Simulation summary

SnAs<sub>2</sub>Se<sub>2</sub>Te<sub>2</sub> (#119) was studied in r2SCAN, where its density equals 5.989 g/cm³, its mean distance to the nearest neighbour equals 2.795 Å, its lattice constant a equals 5.835 Å, its lattice constant c equals 11.10 Å and its mean distance from the As site to its 6 nearest neighbours equals 2.874 Å.
Within r2SCAN, Pt<sub>2</sub>Pd<sub>3</sub>Si<sub>4</sub> (#156) (at 5 GPa) is found to have a lattice constant a of 3.554 Å, a lattice constant c of 12.82 Å, a density of 9.731 g/cm³, a mean distance to the nearest neighbour of 2.376 Å, a shortest distance from Si to its first shell of neighbours of 2.314 Å and a longest distance from Si to its first shell of neighbours of 2.559 Å.
ErTl<sub>3</sub> (#221) was studied in PBEsol (remark: not the ground state), where its density of states within about 0.2 eV of the Fermi level equals 2.664 states/eV per atom, its mean Fermi velocity equals 1.916 10⁵ m/s, its spin polarisation near the Fermi level equals -79.58 % and its largest spin moment on one atom equals 2.396 μB.
Ru2CoSi (F-43m) was studied in HSE06, where its magnetic moment equals 1.20 μB per atom.
Within LC-ωPBE, CaS<sub>2</sub>C<sub>2</sub>O<sub>6</sub>Cl<sub>6</sub> (#148) is found to have a calculated band gap of 12.44 eV.
Ti2NbCo4Ge4 (Immm) (+0.75% biaxial strain in the (010) plane) was studied in PBEsol, where its density of states within about 0.4 eV of the Fermi level equals 0.765 states/eV per atom, its energy relative to the unstrained cell equals 1.584 meV/atom and its mean in-plane stress, positive in tension equals 2.484 GPa.
Within r²SCAN+rVV10, Zr<sub>2</sub>TiCrS<sub>8</sub> (#164) (on the lattice of Zr2TiTaS8) is found to have a magnetic moment of 0.17 μB per atom.
RaCrS<sub>2</sub> (#129) was studied in LDA (remark: without LO-TO splitting), where its highest zone-center phonon equals 335 cm⁻¹.